{"formula": "Th₄NSe₃", "sg": "Cmmm", "xc": "DFT-r2SCAN", "bulk elastic modulus [GPa]": 105}
{"formula": "Ni₂Sr₃O₅", "sg": "Immm", "xc": "r²SCAN+U", "bulk elastic modulus [GPa]": 122}
{"formula": "VMg₂F₆", "sg": "P4₂/mnm", "xc": "r²SCAN+U", "bulk elastic modulus [GPa]": 105}
{"formula": "half-Heusler PdScSb", "xc": "r²SCAN+rVV10", "bulk elastic modulus [GPa]": 113}